Computed values

r²SCAN gives NbFeB (space group #189) a shear elastic modulus of 169 GPa and a Young's modulus of 410 GPa.